DFT results

Task: estimate the r²SCAN+rVV10 result for Cs₂CdCrS₄ (space group Fddd, #70).
Answer: volume 31.0 Å³ per atom

Q: What does r2SCAN give for KMnScS₃ (space group Cmcm, #63)?
A: The volume is 23.1 Å³ per atom.

Q: What does r2SCAN give for YAgF₄ (space group Pnma, #62)?
A: The volume is 13.0 Å³ per atom.

Task: estimate the r2SCAN result for Ba₂SrAl₂Sn₂ (space group Immm, #71).
Answer: volume 34.7 Å³ per atom

Q: What does r2SCAN give for SrCaPd₂ (space group Amm2, #38)?
A: The volume is 25.2 Å³ per atom.

Task: estimate the r2SCAN result for Ti4Co2Ge5 (space group Ibam).
Answer: volume 14.5 Å³ per atom

Q: What does r2SCAN give for BaIn11 (space group I41/amd)?
A: The volume is 28.6 Å³ per atom.

Task: estimate the r2SCAN result for Co₄GaSe₈ (space group F-43m, #216).
Answer: volume 19.5 Å³ per atom